Calculated properties

rev-vdW-DF2//r2SCAN+rVV10 predicts that the reaction Ta(NtBu)(NEt2)3 → Ta(NtBu)(NEt2)2* + NEt2* (dissociative adsorption) on bare TiN(100) (1.16 nm² cell) (remark: r2SCAN+rVV10 missed its lab check on barriers; crowded by its periodic images) has an activation energy with respect to the adsorbed reactant of 1.49 eV, a ΔETS with reactants at infinite separation as reference of -0.81 eV, a reverse activation barrier Ea(rev) of 0.88 eV and an overall energy barrier (largest rise from any state to a later one) of 1.49 eV.
HSE06 ΔSCF on r2SCAN+rVV10 geometries predicts that an O atom (bonded to C; one of 2 alike) of intact adsorbed Mo(CO)6 on clean (10-10) surface of AlN (surface coverage 1.08 nm⁻²) (remark: not checked against measurements; a bond of the surface opens) has a shift in O 1s binding energy from O bonded to C in gaseous hexacarbonylmolybdenum of -2.62 eV.
rev-vdW-DF2 predicts that the reaction Co(tmeda)Cl2* + Al* → Co(tmeda)Cl* + AlCl* on Co(0001) (tmeda: tetramethylethylenediamine) (remark: this method missed its lab check; a bond is so stretched that an adsorbate may be little more than its pieces; only an estimate, as no saddle converged) has an Ea relative to separately adsorbed reactants of 0.05 eV.
r2SCAN ΔSCF predicts that an O atom (neighbours Ga at 1.84 Å (which has 4 O), Zn at 1.91 Å (4 O), Ga at 1.94 Å (5 O)) in amorphous Ga-Zn oxide (Ga:Zn = 1:2) (defect-free, quenched sample 4) (remark: not checked against measurements; a learned potential made the glass) has an O 1s BE shift vs. mean O BE of the defect-free film of -0.14 eV.
r2SCAN+rVV10 on rev-vdW-DF2 geometries gives an ordered monolayer of the sulfonic acid C8H18O3S (R-SO3H → RSO3* + H*, R = octyl, H* on a surface anion) on clean β-Ga2O3(010) (surface density 1.46 molecules per nm², 1 in each cell) (remark: this kind of calculation missed its lab check; such changes were mostly too negative) a work function change upon coating (vacuum level shift, no band bending) of -0.73 eV.
DFT-r2SCAN predicts that Ni-for-Si substitution at the Σ5 (310)[001] STGB of fluorite-structured CoSi2 (segregant areal density 1.12 nm^-2) (remark: not checked against measurements; a lower structure may exist) has a segregation energy relative to the equivalent site in bulk CoSi2 (negative if bound), most stable site of -1.57 eV.
DFT-r2SCAN gives a Mn–vacancy defect pair (Mn_Ti–Va_Ti) in hexagonal close-packed titanium (at the global minimum of its migration energy profile) an on-site magnetic moment of the solute of 3.6 μ_B and a defect-induced change in total magnetic moment of 2.8 μ_B.
r2SCAN ΔSCF gives an O atom (bonded to 3 Hf at 2.01 to 2.12 Å; 2.6 Å from the defect's centre; 3.5 Å into the monoclinic HfO2(001) from the electrode's outer plane) at interstitial O (1.9 Å into the monoclinic HfO2(001) from the electrode's outer plane) in a stack of monoclinic HfO2(001) between Ti3AlC(001) electrodes (remark: atoms' shifts narrowly missed their lab check; one small model of the interface; the stack's own moments are left out; the oxide's binding energies are probably too high) an O 1s BE (vs. EF, calibrated to one measured line) of 531.27 eV.